| formula | space group | case | functional | remark | result |
|---|---|---|---|---|---|
| Ti5MoCo4 | P4/mmm | - | r2SCAN+rVV10 | - | energy of formation -0.25 eV per atom |
| potassium tantalum fluoride (KTaF6) | R-3 | - | r2SCAN | - | volume 23.6 Å³ per atom |
| indium gallium aluminum nitride (InGa2Al2N5) | R3m | - | HSE06 | - | calculated smallest direct gap 2.151 eV |
| intermetallic La2PdAl6 | P-3m1 | - | LDA | - | calculated band gap 0.00 eV |
| indium bismuth oxide (InBiO2) | P6_3/mmc | -2.4% biaxial strain parallel to (11-20) | PET-OMat-S (machine-learned potential) | - | lowest optical phonon at the zone centre (negative if imaginary) 22.87 cm⁻¹ |
| sodium silver gallium chloride (NaAg2GaCl6) | R3 | - | HSE06 | without LO-TO splitting | top optical phonon 285 cm⁻¹ |
| BaCF | C2/m | - | HSE06 | doubtful: it includes the strain energy of another functional's geometry | energy of formation -2.03 eV per atom |
| intermetallic Hf6PtAl2 | P-62m | - | PBEsol | - | density of states within about 0.2 eV of the Fermi level 0.849 states/eV per atom |